Calculated properties

crystal & system & functional & remark & initial-state O 1s binding-energy shift (relative to its element's mean in the defect-free film) [eV] & initial-state O 1s binding-energy shift (relative to the same atom without the defect) [eV] \\
\hline
amorphous InGaZnO4 & O atom (bonded to 2 In and 1 Ga; 2.64 Å from the defect) at interstitial H (charge -1; as H on metal; nearest metals Ga at 1.8 Å, In at 1.9 Å, Ga at 2.7 Å, Zn at 3.0 Å and In at 3.1 Å) & r²SCAN & not checked against measurements; a learned potential made the glass; usually not the lowest form at this charge; without the cell's charged background, about 0.2 eV higher per unit of positive charge; with the core hole its sign may differ & -0.43 & -0.13 \\